Compound, System, Functional, Remark, "O 1s binding energy shift without final-state effects, relative to the O average in the defect-free film [eV]", "O 1s binding energy shift without final-state effects, relative to the same atom in the absence of the defect [eV]"
a-Ga-Zn-O (cation ratio Ga:Zn = 5:1), "O atom (bonded to 3 Ga; 2.77 Å from the defect) at interstitial H (charge -1; as H on metal; nearest metals Ga at 1.6 Å, Ga at 1.7 Å, Ga at 2.8 Å, Ga at 3.0 Å and Ga at 3.1 Å)", r2SCAN, "not checked against measurements; a learned potential made the glass; usually not the lowest form at this charge; without the cell's charged background, about 0.2 eV higher per unit of positive charge; with the core hole its sign may differ", -0.39, -0.05